Cu2ZnI2Cl2 (Cmm2); PET-OMat-S+D3(BJ) (machine-learned potential); bulk modulus K 33 GPa